| crystal | case | functional | remark | result |
|---|---|---|---|---|
| non-crystalline SiO<sub>2</sub> with 4.1 surface OH groups per square nanometer | Si(NCO)4 adsorbed on a full inhibitor layer of (dimethylamino)trimethylsilane (bound by SiMe3(NMe2) + H* → SiC3H9* + C2H7N; 2.8 per nm²), less one molecule per cell,, lateral cell area: 1.45 nm² | r2SCAN+rVV10 | not checked against measurements; one patch of a glass that a learned potential made; the slab has a lower form | molecular adsorption energy, E(surface + molecule) − E(surface) − E(molecule) -0.92 eV |
| non-crystalline HfO<sub>2</sub> with 6.7 surface OH groups per square nanometer | reaction O-H* + HfCl4 → O-HfCl3* + HCl at a full inhibitor layer of pivalic acid (bound by tBuCOOH + OH* → C5H9O2* + H2O; 3.3 per nm²), less one molecule per cell,, lateral cell area: 1.19 nm² | HSE06-D3(BJ)//r2SCAN+rVV10 | not checked against measurements; one patch of a glass that a learned potential made | E(separated products) − E(separated reactants) -0.93 eV |
| clean Ru(0001) surface | reaction Ru(tmm)(CO)3 → C7H5O3Ru* + H* (by C-H scission; Ru(tmm)(CO)3 = tricarbonyl(trimethylenemethane)ruthenium) at a full inhibitor layer of acetone (bound by acetone → C3H5O* + ½ H2; 4.4 per nm²), less one molecule per cell,, lateral cell area: 1.57 nm² | rev-vdW-DF2//r2SCAN+rVV10 | not checked against measurements; no path to this product was searched; the inhibitors move aside, over an unknown barrier | final-state energy with products adsorbed, relative to reactants at infinite separation -2.22 eV |
| pristine (100) surface of TiN | tricarbonyl(1,3-cyclohexadiene)ruthenium adsorbed on a full inhibitor layer of ethanol (bound by EtOH → C2H5O* + ½ H2; 6.7 per nm²), 1.78 nm² surface unit cell, gas-phase pressure of 10 Pa | transition-state theory on optB88-vdW//r2SCAN+rVV10 | not checked against measurements; its electronic state is in doubt; with estimated vibrations | log10 of the equilibrium site occupancy (fraction of sites) by the intact molecule at 250 °C, neglecting reactions -9.2 |
| clean W(110) surface | reaction Mo(PhEt)2 → C16H19Mo* + H* (by C-H scission; Mo(PhEt)2 = bis(ethylbenzene)molybdenum) at a full inhibitor layer of aniline (bound by aniline → C6H6N* + ½ H2; 2.7 per nm²), 1.48 nm² surface unit cell, gas-phase pressure of 10 Pa | transition-state theory on r2SCAN+rVV10 | not checked against measurements; a structure isn't fully relaxed; with estimated vibrations | log10 of the reaction probability at 250 °C -5.9 |
| clean Cu(111) surface | tricarbonyl(1,3-cyclohexadiene)ruthenium adsorbed on a full inhibitor layer of pyridine (bound by pyridine → C5H4N* + ½ H2; 4.7 per nm²), lateral cell area: 1.48 nm² | transition-state theory on optB88-vdW//r2SCAN+rVV10 | not checked against measurements; with estimated vibrations | log10 of the first-order rate constant for molecular desorption in s⁻¹ at 150 °C 12.5 |